First-principles data

Crystal & Functional & Work per unit area to separate the interface into two free surfaces [J/m2] & Closest atomic contact across the interface [angstrom] & Φ(Rh$_2$P) − Φ(TaAs$_2$) [eV] \\
\hline
Fm-3m Rh2P(111) on C2/m TaAs2(100) & r2SCAN+rVV10 & 2.59 & 2.29 & -0.265 \\